DFT results

Calculations on an M-phase (P21/c) HfO2 (001) film with 5 layers of metal ions and vacuum on both sides (adsorbate-free) with r2SCAN+rVV10 (remark: not checked against measurements) yield a mean cation Bader charge in cation layer 1 (counted from the surface, mean of both faces) of 2.59 e, a mean cation Bader charge in cation layer 2 (counted from the surface, mean of both faces) of 2.65 e and a mean cation Bader charge in cation layer 3 (counted from the surface, mean of both faces) of 2.65 e.

With r2SCAN+rVV10, we obtain for an M-phase (P21/c) ZrO2 (-111) film with 5 layers of metal ions and vacuum on both sides (clean film held at +1.5% biaxial lattice strain) (remark: not checked against measurements) a mean cation Bader charge in cation layer 1 (counted from the surface, mean of both faces) of 2.64 e, a mean cation Bader charge in cation layer 2 (counted from the surface, mean of both faces) of 2.68 e and a mean cation Bader charge in cation layer 3 (counted from the surface, mean of both faces) of 2.68 e.

Calculations on a freestanding (010)-oriented Hf0.5Zr0.5O2 thin film 4 cation layers thick, cut from the ferroelectric orthorhombic Pca2_1 phase (bare faces, alternately stacked Hf and Zr planes, polar direction parallel to c) with r2SCAN+rVV10 (remark: not checked against measurements) yield a mean cation Bader charge in cation layer 1 (counted from the surface, mean of both faces) of 2.58 e and a mean cation Bader charge in cation layer 2 (counted from the surface, mean of both faces) of 2.66 e.